Simulation summary

formula; symmetry; case; method; remark; result
RuAl; Pm-3m; free-standing [111] NW (diameter 0.81 nm), 20 atoms per unit cell, composition Al10Ru10, T = 300 K, transport along the wire axis; PBEsol + non-self-consistent spin-orbit coupling on rescaled r²SCAN geometries; "not checked against measurements; functionals differ widely on its moments"; "ballistic conductance 2.50 G₀; ballistic conductance per cross-sectional area 0.379 ×10¹⁵ S/m²; ratio to the bulk's ballistic conductance per area 0.279; ratio to the bulk's conductivity (at the same constant relaxation time) 0.0591"
W; Im-3m; free-standing [110] NW (diameter 1.28 nm), 36 atoms per unit cell, T = 300 K, transport along the wire axis; RPBE on rescaled r²SCAN geometries; "not checked against measurements; the k-mesh may miscount a channel"; "ballistic conductance 8.38 G₀; ballistic conductance per cross-sectional area 0.498 ×10¹⁵ S/m²; ratio to the bulk's ballistic conductance per area 0.608; ratio to the bulk's conductivity (at the same constant relaxation time) 0.139; share of the ballistic conductance in the majority spin channel 48 %"
MoP; P-6m2; free-standing [2-1-10] NW (diameter 0.95 nm), 16 atoms per unit cell, composition Mo8P8, T = 300 K, transport along the wire axis; PBEsol on rescaled r²SCAN geometries; not checked against measurements; "ballistic conductance (Fermi level shifted by -0.2 eV) 6.36 G₀; ballistic conductance (Fermi level shifted by -0.1 eV) 5.12 G₀; ballistic conductance (Fermi level shifted by +0.1 eV) 5.75 G₀; ballistic conductance (Fermi level shifted by +0.2 eV) 5.39 G₀"
Ta; Im-3m; free-standing [100] NW (diameter 1.06 nm), 16 atoms per unit cell, T = 300 K, transport along the wire axis; RPBE on rescaled r²SCAN geometries; "not checked against measurements; run without spin, though it may be magnetic"; "ballistic conductance (Fermi level shifted by -0.2 eV) 10.9 G₀; ballistic conductance (Fermi level shifted by -0.1 eV) 8.72 G₀; ballistic conductance (Fermi level shifted by +0.1 eV) 15.6 G₀; ballistic conductance (Fermi level shifted by +0.2 eV) 16.0 G₀"
Co; P63/mmc; free-standing 0.45 nm diameter [0001] nanowire, 6 atoms per repeat, 300 K, current along the wire; PBEsol; not checked against measurements; "ballistic conductance (Fermi level shifted by -0.2 eV) 3.07 G₀; ballistic conductance (Fermi level shifted by -0.1 eV) 3.51 G₀; ballistic conductance (Fermi level shifted by +0.1 eV) 4.71 G₀; ballistic conductance (Fermi level shifted by +0.2 eV) 4.27 G₀"
CoSi2; Fm-3m; free-standing [100] NW (diameter 0.42 nm), 6 atoms per unit cell, composition Co2Si4, T = 300 K, transport along the wire axis; r2SCAN; "not checked against measurements; magnetic here, unlike the bulk, perhaps spuriously"; "ballistic conductance (Fermi level shifted by -0.2 eV) 1.58 G₀; ballistic conductance (Fermi level shifted by -0.1 eV) 1.50 G₀; ballistic conductance (Fermi level shifted by +0.1 eV) 1.30 G₀; ballistic conductance (Fermi level shifted by +0.2 eV) 1.49 G₀"
IrAl; Pm-3m; free-standing [111] NW (diameter 1.33 nm), 54 atoms per unit cell, composition Al27Ir27, T = 300 K, transport along the wire axis; PBEsol on rescaled r²SCAN geometries; "not checked against measurements; functionals differ widely on its moments; its moments gain little, and may vanish with more k-points; the k-mesh may miscount a channel"; "ballistic conductance (Fermi level shifted by -0.2 eV) 7.09 G₀; ballistic conductance (Fermi level shifted by -0.1 eV) 6.71 G₀; ballistic conductance (Fermi level shifted by +0.1 eV) 5.65 G₀; ballistic conductance (Fermi level shifted by +0.2 eV) 5.24 G₀"
CoAl; Pm-3m; free-standing [100] NW (diameter 0.45 nm), 4 atoms per unit cell, composition Al2Co2, T = 300 K, transport along the wire axis; RPBE on rescaled PBEsol geometries; not checked against measurements; "ballistic conductance 2.45 G₀; ballistic conductance per cross-sectional area 1.15 ×10¹⁵ S/m²; ratio to the bulk's ballistic conductance per area 2.46; ratio to the bulk's conductivity (at the same constant relaxation time) 2.80; share of the ballistic conductance in the majority spin channel 41 %"